First-principles data

K2SnO3 [Pnma] / DFT-r2SCAN / calculated band gap 2.92 eV
GdIr(010) [Cmcm] / DFT-r2SCAN / surface energy 1.11 J/m2